| Crystal | Symmetry | Theory | Result |
|---|---|---|---|
| K2MoF6 | I4/mmm | r²SCAN | calculated VBM–CBM gap 0.71 eV |
| Sr9FeO10 | R-3m | r2SCAN+U | enthalpy of formation -2.85 eV atom⁻¹ |